Computed values

Sn2Ge3Pb3 (Pm) / DFT-LDA / cell volume per atom: 32.0 Å^3/atom
ZrSi4CGe4 (R3m) / MS2 (remark: doubtful: it includes the strain energy of another functional's geometry) / ΔHf: 0.31 eV per atom